Calculations on Ni₂AuSn (Fm3̄m) with SevenNet-0 (machine-learned potential) yield a lowest zone-center optical phonon frequency (negative if imaginary) of 111.8 1/cm.
Calculations on the MgZnO₂(112̄0) surface (P3m1) (4.9 Å film) with GGA-PBEsol yield a surface energy σ of 1.3 J/m^2.
Calculations on O-site N (N_O) (next to 1 Mo) in WMoO₆ (P4/n) (8.33% N) with GGA-PBE yield a total magnetization of the cell of 0.994 Bohr magnetons and a maximum site-projected spin moment of 0.317 Bohr magnetons.
Calculations on the WMo₅(100) surface (C2/m) (7.7 Å film) with GGA-PBEsol yield a D(E) averaged from about 0.2 eV below to about 0.2 eV above EF of 0.980 states/eV per atom.
With GGA-PBE, we obtain for neutral antisite Ge on the Sn sublattice (Ge_Sn) (site 1 of 2) in SnGeSiN₄ (Pm) (28-atom cell, from the pure elements) (remark: doubtful: it includes the strain energy of another functional's geometry) a formation energy of -1.5 eV.
With GGA-PBE, we obtain for Ir4Pd2ZnCuB4 (P1) a V/N of 12 A^3/atom.
With HSE06 hybrid DFT, we obtain for WMo₃S₈ (P6̄m2) a calculated largest energy gap near the Fermi level of 1.342 eV and a calculated gap between the highest occupied and lowest unoccupied levels of 1.342 eV.
With PBE+D3(BJ), we obtain for Sn-site In (In_Sn) in WSnSe₄ (P6̄m2) (1 in 4) an a of 3.496 Å, a lattice parameter c of 12.61 Å, a mean dopant-site bond length (CN = 6) of 2.702 Å and a relative change in volume per atom of -0.431 %.